cubic Mo (molybdenum) [Im-3m, no. 229], pure shear stress on the (110) plane in the [001] direction | r2SCAN | d(Mo–Mo) (most elongated Mo–Mo bond, shear strain γ = 17.5%) 3.019 Å | d(Mo–Mo) (most elongated Mo–Mo bond, shear strain γ = 21%) 3.088 Å | d(Mo–Mo) (most elongated Mo–Mo bond, shear strain γ = 24.5%) 3.155 Å | d(Mo–Mo) (most elongated Mo–Mo bond, shear strain γ = 28%) 3.222 Å | d(Mo–Mo) (most elongated Mo–Mo bond, shear strain γ = 31.5%) 3.289 Å | d(Mo–Mo) (most elongated Mo–Mo bond, shear strain γ = 35%) 3.357 Å